Calculated properties

We ran r²SCAN on CaRh₂Al₉ (space group I4₁/amd) and found that its interband part of Im ε(ω) at a photon energy of 0.5 eV is 88, its interband part of Im ε(ω) at a photon energy of 0.75 eV is 57, its interband part of Im ε(ω) at a photon energy of 1 eV is 35, its interband part of Im ε(ω) at a photon energy of 1.25 eV is 31, its interband part of Im ε(ω) at a photon energy of 1.5 eV is 36 and its interband part of Im ε(ω) at a photon energy of 2 eV is 27.

We ran r²SCAN on NiGe₃P₄ (space group I4̄2m) and found that its interband part of Im ε(ω) at a photon energy of 0.5 eV is 2.5, its interband part of Im ε(ω) at a photon energy of 0.75 eV is 3.9, its interband part of Im ε(ω) at a photon energy of 1 eV is 7.4, its interband part of Im ε(ω) at a photon energy of 1.25 eV is 12, its interband part of Im ε(ω) at a photon energy of 1.5 eV is 16 and its interband part of Im ε(ω) at a photon energy of 2 eV is 16.

When Y3RhIr2ZnSn2 (space group Amm2) is calculated with r²SCAN, the interband part of Im ε(ω) at a photon energy of 3 eV is 15 and the interband part of Im ε(ω) at a photon energy of 5 eV is 8.9.

When TaP (space group P6̄m2) is calculated with r²SCAN, the interband part of Im ε(ω) at a photon energy of 0.5 eV is 12, the interband part of Im ε(ω) at a photon energy of 0.75 eV is 18, the interband part of Im ε(ω) at a photon energy of 1 eV is 18, the interband part of Im ε(ω) at a photon energy of 1.25 eV is 18, the interband part of Im ε(ω) at a photon energy of 1.5 eV is 19 and the interband part of Im ε(ω) at a photon energy of 2 eV is 22.

We ran r²SCAN on MoNi₄Rh (space group F4̄3m) and found that its interband part of Im ε(ω) at a photon energy of 0.5 eV is 121, its interband part of Im ε(ω) at a photon energy of 0.75 eV is 100, its interband part of Im ε(ω) at a photon energy of 1 eV is 85, its interband part of Im ε(ω) at a photon energy of 1.25 eV is 81, its interband part of Im ε(ω) at a photon energy of 1.5 eV is 61 and its interband part of Im ε(ω) at a photon energy of 2 eV is 41.

We ran r²SCAN on MgAu₅Zn (space group P4/mmm) and found that its interband part of Im ε(ω) at a photon energy of 3 eV is 6.8 and its interband part of Im ε(ω) at a photon energy of 5 eV is 4.5.

We ran r²SCAN on YIr₃Cu₂ (space group P6/mmm) and found that its interband part of Im ε(ω) at a photon energy of 3 eV is 15 and its interband part of Im ε(ω) at a photon energy of 5 eV is 5.5.

We ran r²SCAN on CuAu₅Ga₄ (space group C2/m) and found that its interband part of Im ε(ω) at a photon energy of 3 eV is 9.1 and its interband part of Im ε(ω) at a photon energy of 5 eV is 4.8.

We ran r²SCAN on VRuRhGa (space group P4mm) and found that its interband part of Im ε(ω) at a photon energy of 3 eV is 29 and its interband part of Im ε(ω) at a photon energy of 5 eV is 10.

We ran r²SCAN on Mg₆Pd₂Cu (space group P3̄m1) and found that its interband part of Im ε(ω) at a photon energy of 3 eV is 7.1 and its interband part of Im ε(ω) at a photon energy of 5 eV is 3.0.

When La₃Al₄Ge₆ (space group P3̄m1) is calculated with r²SCAN, the interband part of Im ε(ω) at a photon energy of 3 eV is 16 and the interband part of Im ε(ω) at a photon energy of 5 eV is 9.4.

When Y₆C₂OS₃ (space group C2/m) is calculated with r²SCAN, the interband part of Im ε(ω) at a photon energy of 0.5 eV is 5.1, the interband part of Im ε(ω) at a photon energy of 0.75 eV is 1.5, the interband part of Im ε(ω) at a photon energy of 1 eV is 1.8, the interband part of Im ε(ω) at a photon energy of 1.25 eV is 1.6, the interband part of Im ε(ω) at a photon energy of 1.5 eV is 1.7 and the interband part of Im ε(ω) at a photon energy of 2 eV is 2.3.